crystal, space group, system, functional, calculated E_g^dir [eV]
ordered In0.8Al0.2As0.6Sb0.4(010), "Cm, #8", 4.4 Å thick layer, hybrid DFT (HSE06), 2.010